First-principles data

RPBE predicts that Ni substituting for W at the Σ9 (114)[1-10] symmetric tilt grain boundary in bcc W (one Ni atom per 0.21 nm² of boundary, pulled along its normal at 0 K with the lateral lattice held, 34-site bicrystal 4.5 Å across at its narrowest with boundaries 13 Å apart, strain counted from the clean bicrystal's length, tension positive) has a normal stress at 0% elongation of 9.7 GPa, a normal stress at 3% elongation of 17.8 GPa, a normal stress at 6% elongation of 23.9 GPa, a normal stress at 7.5% elongation of 26.0 GPa, a normal stress at 8.25% elongation of 26.5 GPa and a normal stress at 9% elongation of 20.6 GPa.